Calculated properties

TiZrC2 [Pmmn] | AM05 | mean density of states in a window of roughly ±0.2 eV centred on E_F: 0.152 states/eV per atom
GaHf2N [R3m], 5 GPa | OFR2 | mean density of states in a window of roughly ±0.2 eV centred on E_F: 0.327 states/eV per atom | ⟨v_F⟩: 5.367 10⁵ m/s
La2ZnN2 [I4/mmm], keeping the MgLa2N2 lattice | r2SCAN+D3(BJ) | mean density of states in a window of roughly ±0.2 eV centred on E_F: 0.278 states/eV per atom
rhombohedral Bi, biaxially strained by -1.6% in the (11-20) plane | HSE12 | mean density of states in a window of roughly ±0.2 eV centred on E_F: 0.042 states/eV per atom
2H-NbS2 [P63/mmc], biaxially strained by -1.2% in the (0001) plane | GFN1-xTB (tight binding) (remark: doubtful: it relaxed to a cell whose proportions differ from the given one's by over 8%) | mean density of states in a window of roughly ±0.2 eV centred on E_F: 1.329 states/eV per atom | strain energy: 1.525 meV atom⁻¹ | average in-plane stress (σ_xx + σ_yy)/2 (tensile > 0): -1.883 GPa
In2ZnTi [P4/mmm] | DFT (r2SCAN) | mean density of states in a window of roughly ±0.2 eV centred on E_F: 0.312 states/eV per atom
WTaS3Te [P3m1], uniaxial [1-100] strain of +3%, laterally clamped | r2SCAN+D3(BJ) | mean density of states in a window of roughly ±0.2 eV centred on E_F: 0.432 states/eV per atom | strain energy: 11.12 meV atom⁻¹ | uniaxial normal stress (compression negative): 5.634 GPa
SnMg2Te3 [P-3m1] | DFT (LDA) | mean density of states in a window of roughly ±0.2 eV centred on E_F: 0.047 states/eV per atom
TaZr3C2N2 [R-3m], biaxially strained by +3% in the (0001) plane | r2SCAN+D3(BJ)-ATM | mean density of states in a window of roughly ±0.2 eV centred on E_F: 0.298 states/eV per atom | strain energy: 34.13 meV atom⁻¹ | average in-plane stress (σ_xx + σ_yy)/2 (tensile > 0): 14.76 GPa
PdBaN [P42/mmc] | DFT (PBEsol) | mean density of states in a window of roughly ±0.2 eV centred on E_F: 0.398 states/eV per atom | shear modulus (VRH average): 37.48 GPa | Young's modulus (Voigt–Reuss–Hill average): 98.70 GPa | elastic stiffness constant C11: 208.1 GPa | elastic stiffness constant C12: 55.84 GPa | elastic stiffness constant C13: 50.72 GPa
Cu3GeN [Pm-3m] | AM05 | mean density of states in a window of roughly ±0.2 eV centred on E_F: 0.458 states/eV per atom
Cu2AuIn [P4/mmm] | DFT (PBEsol) | mean density of states in a window of roughly ±0.2 eV centred on E_F: 0.269 states/eV per atom | ⟨v_F⟩: 11.00 10⁵ m/s | shear modulus (VRH average): 36.17 GPa | Young's modulus (Voigt–Reuss–Hill average): 99.82 GPa | elastic stiffness constant C11: 190.0 GPa | elastic stiffness constant C12: 98.98 GPa
RhTa5 [P4/mmm] | hybrid DFT (HSE06) | mean density of states in a window of roughly ±0.2 eV centred on E_F: 0.637 states/eV per atom
Pb2TeSe4S2 [C2] | DFT (LDA) | mean density of states in a window of roughly ±0.2 eV centred on E_F: 0.475 states/eV per atom | shear modulus (VRH average): 18.69 GPa | Young's modulus (Voigt–Reuss–Hill average): 49.82 GPa | Hill-averaged Poisson ratio: 0.333
Nb3TiCN3 [Pm-3m] | DFT (r2SCAN) (remark: doubtful) | mean density of states in a window of roughly ±0.2 eV centred on E_F: 0.478 states/eV per atom
PtIr [R-3m] | hybrid DFT (HSE06) | mean density of states in a window of roughly ±0.2 eV centred on E_F: 0.987 states/eV per atom | ⟨v_F⟩: 6.104 10⁵ m/s